First-principles data

[PBEsol on r²SCAN geometries] NiSi₂ [Fm3̄m], Rh solute, rich limits from the elemental reference phases or the onset of spontaneous vacancy formation, neglecting secondary compound phases (remark: the same calculation in r2SCAN missed its lab check; may not be converged with the cell's size; this route is in doubt): activation energy for Si-vacancy-mediated diffusion at equilibrium under Ni-rich conditions, referenced to the most stable site = 1.93 eV, equilibrium activation energy for diffusion by the Si vacancy mechanism, relative to its most stable site (Si-rich limit) = 3.61 eV
[optB86b-vdW on r²SCAN geometries] NbSi₂ [P6₂22], Ag solute, rich limits from the elemental reference phases or the onset of spontaneous vacancy formation, neglecting secondary compound phases (remark: the same calculation in r2SCAN missed its lab check): activation energy for Si-vacancy-mediated diffusion at equilibrium under Nb-rich conditions, referenced to the most stable site = 2.31 eV, equilibrium activation energy for diffusion by the Si vacancy mechanism, relative to its most stable site (Si-rich limit) = 3.11 eV
[r2SCAN] CoSi₂ [Fm3̄m], Zn solute, rich limits from the elemental reference phases or the onset of spontaneous vacancy formation, neglecting secondary compound phases (remark: this method missed its lab check; this route is in doubt): activation energy for Si-vacancy-mediated diffusion at equilibrium under Co-rich conditions, referenced to the most stable site = 3.04 eV, equilibrium activation energy for diffusion by the Si vacancy mechanism, relative to its most stable site (Si-rich limit) = 4.25 eV
[RPBE on r²SCAN geometries] Si₂W [I4/mmm], K solute, rich limits from the elemental reference phases or the onset of spontaneous vacancy formation, neglecting secondary compound phases (remark: the same calculation in r2SCAN missed its lab check; may not be converged with the cell's size; this route is in doubt): activation energy for Si-vacancy-mediated diffusion at equilibrium under W-rich conditions, referenced to the most stable site = 1.65 eV, equilibrium activation energy for diffusion by the Si vacancy mechanism, relative to its most stable site (Si-rich limit) = 2.24 eV